Calculated properties

An O atom (bonded to 2 In and 2 Zn at 1.94 to 2.25 Å) in amorphous indium gallium zinc oxide with an atomic ratio of In:Ga:Zn = 2:1:1 (pristine structure from quench run 2) was studied in HSE06 on r2SCAN geometries (remark: such values missed their lab check; a learned potential made the glass), where its ¹⁷O quadrupole coupling constant (C_Q) equals -1.04 MHz.

Within RPBE-D3//r2SCAN+rVV10, Si2H6 adsorbed on Si(100)-(2×1), with one H on each dimer atom (coverage 0.85 per nm², intact) (remark: not checked against measurements) is found to have an electronic adsorption energy ΔE_ads, exothermic negative of -0.28 eV.

Within ωB97M-V//r2SCAN+rVV10, TiF4 adsorbed on bare α-Al2O3(0001) (coverage 0.73 per nm², intact) (remark: not checked against measurements; partly dissociated, with a bond stretched by over 18%) is found to have an electronic adsorption energy ΔE_ads, exothermic negative of -4.33 eV.

Within DFT-r2SCAN, a Ga atom (bonded to 4 O; 3.39 Å from the defect) at an O vacancy (charge +2; the missing O was bonded to 2 In and 1 Ga; nearest metals In at 2.3 Å, In at 2.5 Å, Ga at 3.0 Å, In at 3.2 Å and Ga at 3.4 Å) in amorphous InGaZnO4 (remark: not checked against measurements; a learned potential made the glass; without the cell's charged background, about 0.2 eV higher per unit of positive charge; with the core hole its sign may differ) is found to have a Ga 1s binding energy shift in the initial-state approximation, relative to the Ga mean in the pristine film of -0.16 eV and a defect-induced initial-state shift in the Ga 1s binding energy of the same atom of -0.21 eV.

monoclinic (P21/c) HfO2 with Nd on 6.25% of the cation sites and compensating vacancies on 1.56% of the O sites (stress-free, one quasi-random Hf30Nd2O63 cell) was studied in DFT (LDA) (remark: not checked against measurements), where its shortest pseudocubic lattice parameter equals 5.072 angstrom, its second-longest pseudocubic lattice parameter equals 5.175 angstrom and its largest pseudocubic lattice parameter equals 5.228 angstrom.

Within transition-state theory on r2SCAN+rVV10 (no better than guessing on published processes), the initial uptake of tricarbonyl(trimethylenemethane)ruthenium after the inhibitor 2,2,6,6-tetramethyl-3,5-heptanedione (enol) (100 Pa; a full layer wherever it stays) on bare Ru(0001) vs. methylated amorphous SiO2 standing in for SiOCH, σ(Si-CH3) = 2.8 nm⁻², σ(OH) = 1.4 nm⁻² (at 10 Pa precursor) (remark: this method missed its lab check on sticking probabilities; first steps on ideal surfaces, not a film's selectivity; one patch of a glass that a learned potential made; the slab may have a lower form; this approach missed its lab check on selectivity; uptake on Ru(0001) is rough; uptake on SiOCH may be too low) is found to have a log10 of the relative uptake rate on Ru(0001) versus SiOCH at 150 °C of -13.4.

the gas-phase dissociative ionization e⁻ + ScH(OMe)2 → ScH(OMe)⁺ + OCH3 + 2 e⁻ was studied in PBE0-D3(BJ)//ωB97X-D3(BJ) (remark: not checked against measurements), where its 0 K thermochemical threshold energy equals 10.92 eV.

A complex of interstitial H and interstitial N in monoclinic HfO2 (charge -1, spin 1/2, about C1 symmetry, nucleus: Hf with 7 O at 2.12 to 2.30 Å, 1 N at 2.21 Å and 1 H at 2.45 Å, 2.21 Å from the atom with the most spin) was studied in DD-PBE0 on HSE06 geometries (remark: this charge is never the stable one; the isotropic part lacks core polarization), where its ¹⁷⁷Hf Fermi contact hyperfine interaction equals -23.4 MHz and its ¹⁷⁷Hf dipolar HFC A_dip (A∥ = A_iso + 2A_dip) equals -0.51 MHz.

a regular Si-Si bond near the interface of SiO2 on Si(001) (0.2 Å into the amorphous SiO2 from interface 2, total charge 0, reaction: Si-Si + HCl → Si-Cl + H-Si) was studied in r2SCAN+rVV10 (remark: one path at one site in one model; an end point may not be fully relaxed; the path dips below its end; not checked against measurements), where its energy of the final state with respect to the neutral site plus free HCl equals 1.67 eV.

Within r2SCAN+rVV10, the band of the skeletal bend at CH bonded to two C (mixed with the skeletal bend at CH bonded to two C and Cu; skeletal bend at C bonded to two C and N; the highest in wavenumber of 5 such; one mode per cell) at the reacting site after the step aniline → NHPh* + H* (aniline dissociates at a bond to H) on bare (111)-oriented Cu (0.9 nm² surface cell) (remark: the product may have lower forms) is found to have a contribution of the assigned motion to the band of 38 %.

Within rev-vdW-DF2, the reaction HCl* → Cl* + H* on Al-terminated θ-CuAl2(001) precovered with 5.5 Cl per nm² (supercell area of 1.46 nm²) (remark: not checked against measurements; an adsorbed state may be short-lived) is found to have a ΔE of reaction with adsorbates at infinite separation of -0.84 eV.

Within RPBE on rescaled rev-vdW-DF2 geometries, one Rh atom replacing one Si atom 3.1 Å under the Si-terminated (111) face of TiSi2 in the C54 structure (axes chosen so that a < b < c) (remark: the same calculation in rev-vdW-DF2 missed its lab check on pure metals; the clean surface is partly reconstructed) is found to have a Rh_Si defect formation energy with chemical potentials from solid Rh and solid Si of 0.10 eV and a solute segregation energy (zero at the corresponding site 4.4 Å deep, negative where this site is more stable) of -0.29 eV.